{"formula": "low-density a-InGaZnO4 model with ρ = 5.53 g·cm⁻³", "case": "Ga atom (bonded to 4 O; to 5 O without the defect; 2.44 Å from the defect) at an O vacancy holding one H (charge +1; as H on metal; the missing O was bonded to 3 Ga and 1 Zn; nearest metals Ga at 2.1 Å, Zn at 2.2 Å, Ga at 2.4 Å, Ga at 2.5 Å and Ga at 3.1 Å)", "xc": "LAK on r2SCAN geometries", "remark": "such values missed their lab check; a learned potential made the glass; the structure isn't a minimum in HSE06", "C_Q(⁷¹Ga) [MHz]": -16.0}